Calculated properties

Calculations on the (100) surface plane of Hf₂Ni₂Sn (P4₂/mnm) (thickness t = 14.0 Å) with r²SCAN yield a DOS within ~0.2 eV of EF of 0.570 states/eV per atom.
With PBEsol, we obtain for the (010) surface plane of Mn₂TiS₄ (C2/m) (thickness t = 6.6 Å) a DOS within ~0.2 eV of EF of 0.606 states/eV per atom, a spin polarization P close to the Fermi level of -26.03 % and a maximum atom-resolved spin moment of 3.154 μ_B.
With PBEsol, we obtain for the (112̄0) surface plane of Pt₂PdNi₄ (R3m) (thickness t = 4.0 Å) a DOS within ~0.2 eV of EF of 1.766 states/eV per atom, a spin polarization P close to the Fermi level of -68.13 % and a maximum atom-resolved spin moment of 0.967 μ_B.
With PBEsol, we obtain for the (010) surface plane of MnFe₃Co₂ (Cmmm) (thickness t = 11.9 Å) a DOS within ~0.2 eV of EF of 1.059 states/eV per atom, a spin polarization P close to the Fermi level of 20.16 % and a maximum atom-resolved spin moment of 2.806 μ_B.
Calculations on the (110) surface plane of Cr₅Ir (P4/mmm) (thickness t = 4.0 Å) with SOGGA yield a DOS within ~0.2 eV of EF of 1.174 states/eV per atom and a maximum atom-resolved spin moment of 0.003 μ_B.
Calculations on the (10-10) surface of Y3Sb2S (P-3m1) (3.6 Å film) with r²SCAN yield a DOS within ~0.2 eV of EF of 0.836 states/eV per atom.
Calculations on the (101̄0) surface plane of Sc₄PdNi₃ (R3̄m) (thickness t = 3.9 Å) with HSEsol yield a DOS within ~0.2 eV of EF of 0.527 states/eV per atom.
With HSE06, we obtain for the (100) surface plane of ThIrSi₃ (I4mm) (thickness t = 4.2 Å) a DOS within ~0.2 eV of EF of 0.394 states/eV per atom.